r2SCAN + SOC predicts that electrons in Ba(ClO4)2 (Fddd) has a Seebeck coefficient at 600 K (doping 1e+18 per cm³) of -639 μV/K, a Seebeck coefficient at 600 K (doping 1e+19 per cm³) of -443 μV/K, a Seebeck coefficient at 600 K (doping 1e+20 per cm³) of -270 μV/K and a Seebeck coefficient at 600 K (doping 1e+21 per cm³) of -153 μV/K. r2SCAN + SOC predicts that holes in MoScLaO$_6$ (P312) has a Seebeck coefficient at 600 K (doping 1e+18 per cm³) of 788 μV/K, a Seebeck coefficient at 600 K (doping 1e+19 per cm³) of 590 μV/K, a Seebeck coefficient at 600 K (doping 1e+20 per cm³) of 392 μV/K and a Seebeck coefficient at 600 K (doping 1e+21 per cm³) of 198 μV/K. HSE06 + SOC predicts that n-type carriers in InSbS$_3$ (Pnma) has a Seebeck coefficient at 600 K (doping 1e+18 per cm³) of -547 μV/K, a Seebeck coefficient at 600 K (doping 1e+19 per cm³) of -350 μV/K, a Seebeck coefficient at 600 K (doping 1e+20 per cm³) of -162 μV/K and a Seebeck coefficient at 600 K (doping 1e+21 per cm³) of -47 μV/K. HSE06 + SOC gives holes in TeO$_3$ (R$\bar{3}$c) a Seebeck coefficient at 600 K (doping 1e+18 per cm³) of 822 μV/K, a Seebeck coefficient at 600 K (doping 1e+19 per cm³) of 624 μV/K, a Seebeck coefficient at 600 K (doping 1e+20 per cm³) of 426 μV/K and a Seebeck coefficient at 600 K (doping 1e+21 per cm³) of 229 μV/K. r2SCAN + SOC predicts that holes in TiPbO$_4$ (I4$_1$md) has a Seebeck coefficient at 600 K (doping 1e+18 per cm³) of 670 μV/K, a Seebeck coefficient at 600 K (doping 1e+19 per cm³) of 472 μV/K, a Seebeck coefficient at 600 K (doping 1e+20 per cm³) of 278 μV/K and a Seebeck coefficient at 600 K (doping 1e+21 per cm³) of 115 μV/K. HSE06 + SOC gives n-type carriers in Cu$_3$Ba$_2$P$_4$ (Ibam) a Seebeck coefficient at 600 K (doping 1e+18 per cm³) of -3 μV/K, a Seebeck coefficient at 600 K (doping 1e+19 per cm³) of -3 μV/K, a Seebeck coefficient at 600 K (doping 1e+20 per cm³) of -2 μV/K and a Seebeck coefficient at 600 K (doping 1e+21 per cm³) of 7 μV/K. r2SCAN + SOC gives electrons in SmNbO4 (C2/c) a Seebeck coefficient at 600 K (doping 1e+18 per cm³) of -749 μV/K, a Seebeck coefficient at 600 K (doping 1e+19 per cm³) of -551 μV/K, a Seebeck coefficient at 600 K (doping 1e+20 per cm³) of -354 μV/K and a Seebeck coefficient at 600 K (doping 1e+21 per cm³) of -169 μV/K. r2SCAN + SOC gives n-type carriers in ZnCdSeS (R3m) a Seebeck coefficient at 600 K (doping 1e+18 per cm³) of -338 μV/K, a Seebeck coefficient at 600 K (doping 1e+19 per cm³) of -158 μV/K and a Seebeck coefficient at 600 K (doping 1e+20 per cm³) of -51 μV/K. r2SCAN + SOC predicts that holes in Sc$_2$GeSe$_4$ (Fd$\bar{3}$m) (remark: The undoped crystal's own electrons and holes change the coefficient by 10 μV/K or more up to 10¹⁸ per cm³ at 600 K and up to 10¹⁹ at 900 K, and the second set's often at heavier doping and lower temperature too. Those values hang on the gap, and on giving electrons and holes the same relaxation time. r2SCAN usually makes a gap too narrow. HSE06 gives these bands a gap of 1.19 eV) has a Seebeck coefficient at 600 K (doping 1e+18 per cm³) of 683 μV/K, a Seebeck coefficient at 600 K (doping 1e+19 per cm³) of 501 μV/K, a Seebeck coefficient at 600 K (doping 1e+20 per cm³) of 305 μV/K and a Seebeck coefficient at 600 K (doping 1e+21 per cm³) of 119 μV/K. HSE06 + SOC gives holes in In2O(PO4) (P-1) a Seebeck coefficient at 600 K (doping 1e+18 per cm³) of 759 μV/K, a Seebeck coefficient at 600 K (doping 1e+19 per cm³) of 560 μV/K, a Seebeck coefficient at 600 K (doping 1e+20 per cm³) of 362 μV/K and a Seebeck coefficient at 600 K (doping 1e+21 per cm³) of 166 μV/K. r2SCAN + SOC predicts that holes in Cs2SnAs2 (Ibam) (remark: The undoped crystal's own electrons and holes change the coefficient by 10 μV/K or more up to 10¹⁸ per cm³ at 900 K, and the second set's often at heavier doping and lower temperature too. Those values hang on the gap, and on giving electrons and holes the same relaxation time. r2SCAN usually makes a gap too narrow. HSE06 gives these bands a gap of 1.68 eV) has a Seebeck coefficient at 600 K (doping 1e+18 per cm³) of 610 μV/K, a Seebeck coefficient at 600 K (doping 1e+19 per cm³) of 413 μV/K, a Seebeck coefficient at 600 K (doping 1e+20 per cm³) of 226 μV/K and a Seebeck coefficient at 600 K (doping 1e+21 per cm³) of 93 μV/K. r2SCAN + SOC gives holes in Ba3SiO (Imma) (remark: The undoped crystal's own electrons and holes change the coefficient by 10 μV/K or more up to 10¹⁸ per cm³ at 300 K, up to 10¹⁹ at 600 K and up to 10²⁰ at 900 K, and the second set's often at heavier doping and lower temperature too. Those values hang on the gap, and on giving electrons and holes the same relaxation time. r2SCAN usually makes a gap too narrow. HSE06 gives these bands a gap of 0.34 eV) a Seebeck coefficient at 600 K (doping 1e+18 per cm³) of 47 μV/K, a Seebeck coefficient at 600 K (doping 1e+19 per cm³) of 240 μV/K, a Seebeck coefficient at 600 K (doping 1e+20 per cm³) of 184 μV/K and a Seebeck coefficient at 600 K (doping 1e+21 per cm³) of 97 μV/K. r2SCAN + SOC gives holes in Ga$_4$ZnAs$_4$S (R3m) (remark: The undoped crystal's own electrons and holes change the coefficient by 10 μV/K or more up to 10¹⁸ per cm³ at 900 K, and the second set's often at heavier doping and lower temperature too. Those values hang on the gap, and on giving electrons and holes the same relaxation time. r2SCAN usually makes a gap too narrow. HSE06 gives these bands a gap of 1.32 eV) a Seebeck coefficient at 600 K (doping 1e+18 per cm³) of 483 μV/K, a Seebeck coefficient at 600 K (doping 1e+19 per cm³) of 291 μV/K, a Seebeck coefficient at 600 K (doping 1e+20 per cm³) of 141 μV/K and a Seebeck coefficient at 600 K (doping 1e+21 per cm³) of 55 μV/K. HSE06 + SOC gives holes in MoCaSr$_2$O$_6$ (Fm$\bar{3}$m) a Seebeck coefficient at 600 K (doping 1e+18 per cm³) of 816 μV/K, a Seebeck coefficient at 600 K (doping 1e+19 per cm³) of 617 μV/K, a Seebeck coefficient at 600 K (doping 1e+20 per cm³) of 419 μV/K and a Seebeck coefficient at 600 K (doping 1e+21 per cm³) of 224 μV/K. r2SCAN + SOC predicts that n-type carriers in CaSi$_7$N$_{10}$ (Pc) has a Seebeck coefficient at 600 K (doping 1e+18 per cm³) of -510 μV/K, a Seebeck coefficient at 600 K (doping 1e+19 per cm³) of -314 μV/K, a Seebeck coefficient at 600 K (doping 1e+20 per cm³) of -137 μV/K and a Seebeck coefficient at 600 K (doping 1e+21 per cm³) of -26 μV/K. r2SCAN + SOC predicts that holes in α-V2O5 (Pmmn) has a Seebeck coefficient at 600 K (doping 1e+18 per cm³) of 796 μV/K, a Seebeck coefficient at 600 K (doping 1e+19 per cm³) of 597 μV/K, a Seebeck coefficient at 600 K (doping 1e+20 per cm³) of 400 μV/K and a Seebeck coefficient at 600 K (doping 1e+21 per cm³) of 211 μV/K.